Compound; Space group; System; Functional; Isotropic ¹H hyperfine coupling a [MHz]; Axial ¹H hyperfine coupling b (A∥ = a + 2b) [MHz]; Net spin on the atom (in its Voronoi cell) [electrons]
monoclinic HfO₂; P2₁/c; (V_O + Hᵢ) complex, charge -2, spin 1/2, on the O site with 4 Hf at a mean 2.20 Å, about C1 symmetry, nucleus: H with 3 Hf at 1.96 to 2.49 Å and 1 O at 2.21 Å, part of the defect, 3.56 Å from the atom with the most spin; DD-PBE0 on HSE06 geometries; 3.21; 2.12; 0.015